| formula | symmetry | system | theory | result | experiment |
|---|---|---|---|---|---|
| Y₂OsGa₃ | No. 8 | double counting: fixed, bands: pbesol, kelvin: 600 | PBEsol+DMFT at 600 K with a fixed double counting | magnetic-ion PDOS normalized to the total DOS at the poorer DMFT gap edge (0 when the gap is absent or determined by a wide band) 0.00 % | - |
| wurtzite AlN | P63mc | - | the RPA on formation and cohesion (on r²SCAN's orbitals) | random-phase-approximation (RPA) formation energy -1.61 eV/atom; E_coh (RPA) 5.61 eV/atom | formation enthalpy = -75.6 kcal/mol (single crystal, 298.15 K, oxygen combustion calorimetry), cohesive energy = 263.6 kcal/mol |
| SrPd₂Ge₂ | No. 139 | double counting: following, bands: r2scan, kelvin: 600 | r²SCAN+DMFT at 600 K | magnetic-ion PDOS normalized to the total DOS at the poorer DMFT gap edge (0 when the gap is absent or determined by a wide band) 0.00 % | - |
| Sr₂ScSbO₆ | No. 14 | - | derived from r²SCAN and from the RPA on the volume (on r²SCAN's orbitals) | RPA-induced shrinkage 0.7 % | - |